Simulation summary

At the PBEsol level, Sc2ReO5 (space group P4/n) shows a crystallographic density D_x of 6.802 g/cm^3, a ⟨d_NN⟩ of 1.977 Å, a unit-cell parameter a of 8.120 Å, a c-axis lattice parameter of 5.274 Å and an avg. NN distance at the Sc site (8 neighbors) of 2.267 Å.

At the PBE+U level, GdCo2Pb9 (space group P6/mmm) shows a mean atomic volume of 28.5 Å3/atom.

According to SevenNet-0 (machine-learned potential), In3GaSb4 (space group P-43m) has a frequency of the lowest Γ-point optical mode (negative values denote imaginary frequencies) of 48.35 cm⁻¹.

According to PBEsol, LuCl3 (space group P63/m) has a mean atomic volume of 23.7 Å3/atom.